Computed values

Crystal, Space group, Functional, Resistivity rise at 300 K [% per K], Resistivity at 77 K [μΩ cm], Resistivity of 8nm wire along best of three axes at 300 K [μΩ cm], Current weighted mean free path at 300 K [nm], Drude lifetime at 300 K [fs], Electronic thermal conductivity by Wiedemann Franz at 300 K [W/(m K)]
TbNiAl2, Cmcm, r²SCAN, 0.37, 3.2, 24, 8.4, 15, 33
DyCdGa, P-62m, r²SCAN, 0.35, 8.2, 44, 21, 36, 16
Mo3B, Cmcm, r²SCAN, 0.38, 6.4, 47, 2.6, 5.3, 15
LaYPd4Sn2, P-6m2, PBEsol with spin–orbit coupling, 0.35, 4.7, 28, 6.2, 9.8, 32
kotulskite (PdTe), P6_3/mmc, r²SCAN, 0.34, 6.0, 32, 4.6, 5.3, 26
MnP-type PdGe, Pnma, r²SCAN, 0.35, 2.8, 25, 11, 12, 48
SmNiSi2, Cmcm, r²SCAN, 0.39, 2.4, 29, 7.9, 11, 38
alpha-ThSi2-type LaSi2, -, r²SCAN, 0.38, 2.9, 37, 7.1, 8.8, 32
CrB-type NdPt, -, r²SCAN, 0.34, 3.1, 20, 8.4, 12, 50
Hf2Ga, I4/mcm, r²SCAN, 0.35, 7.0, 27, 3.4, 7.5, 20
Sc2Zr2N3, C2/m, r²SCAN, 0.44, 3.0, 63, 6.2, 14, 19
Pt4Si, P4/nmm, r²SCAN, 0.35, 2.3, 22, 11, 14, 63
CaGa4, C2/m, r²SCAN, 0.35, 7.2, 60, 12, 12, 20
YPt2In, P6_3/mmc, PBEsol with spin–orbit coupling, 0.35, 5.3, 38, 6.3, 9.7, 28
Sc4RhIr2, R-3m, PBEsol with spin–orbit coupling, 0.37, 3.5, 41, 8.2, 18, 31
ordered ZrGe0.5Si0.5Te, P-4m2, r²SCAN, 0.38, 2.3, 37, 16, 22, 38
L10 PtZn, -, PBEsol with spin–orbit coupling, 0.35, 0.68, 13, 33, 27, 210
Sc2Zn5Al, Amm2, r²SCAN, 0.36, 3.4, 33, 7.4, 11, 34
Sc3PtAl3Ge2, P-62m, r²SCAN, 0.37, 8.0, 70, 4.3, 8.3, 12
Sr2Rh2Zn3, C2/m, r²SCAN, 0.35, 5.1, 30, 7.5, 13, 28
CaPtIn2, Cmcm, PBEsol with spin–orbit coupling, 0.35, 3.2, 29, 11, 15, 45
HfI3, P6_3/mcm, PBEsol with spin–orbit coupling, 0.34, 35, 74, 2.9, 6.0, 4.7
Mg6Si2N, Fm-3m, r²SCAN, 0.39, 5.1, 64, 5.5, 9.5, 16
ordered Ba0.5Sr0.5GaGe, P6_3/mmc, r²SCAN, 0.34, 30, 160, 2.0, 3.6, 5.4
Y2Au, Pnma, PBEsol with spin–orbit coupling, 0.35, 21, 110, 2.8, 9.5, 7.0
Sc4Bi3Te, Cmmm, r²SCAN, 0.36, 3.8, 41, 11, 19, 29
ordered YAs0.8P0.2, I4/m, r²SCAN, 0.38, 4.4, 140, 27, 43, 19
ScPdSi, Pnma, r²SCAN, 0.36, 12, 52, 3.1, 6.8, 10
HfNb15, Pm-3m, PBEsol with spin–orbit coupling, 0.35, 5.3, 37, 1.9, 3.1, 25
IrTe2, C2/m, PBEsol with spin–orbit coupling, 0.35, 5.3, 60, 19, 38, 24
LaAuSb2, P4/nmm, PBEsol with spin–orbit coupling, 0.34, 8.3, 56, 6.3, 7.5, 18
Ca4PtZn3, Pmm2, r²SCAN, 0.35, 5.7, 26, 6.4, 11, 25